First-principles data

GGA-PBE gives the (11-20) surface of ZnFeTe2 (P-3m1) (10.4 Å film) (remark: doubtful) a WF of 4.39 eV.

GGA-PBEsol gives Zn3Cd5S4Se2Te2 (Cm) (remark: doubtful: the gap is so narrow that the bands may be inverted) a m_e* of 0.08 m_e.

r²SCAN gives a (110)-oriented Heusler Ru2TiSn surface (film 6.6 angstroms in thickness) an avg. NN distance r_NN of 2.617 Å, a geometric slab thickness excluding atomic radii of 4.945 Å and a minimum interatomic distance of 2.582 Å.

rVV10 predicts that a substitutional vanadium impurity at the Ta site in TaWO4 (tantalum tungsten oxide) (P-6m2) (1 of 4 replaced) has a near-Fermi-level density of states (DOS, window half-width ≈ 0.4 eV) of 0.193 states/eV per atom, a spin polarization near the Fermi level of -24.27 % and a net magnetic moment of the simulation cell (spin only) of 2.387 μ_B.